HSE06 at r2SCAN's lattice run on HfO2 (hafnium oxide) (space group Pca21), oxygen-hydrogen pair (O_i–H_i), net charge -1, oxygen site of coordination number 3, defect symmetry C1 finished: H···O distance from the defect H atom to the nearest acceptor it points toward = 1.621 angstrom, O–H bond length at the defect = 0.978 angstrom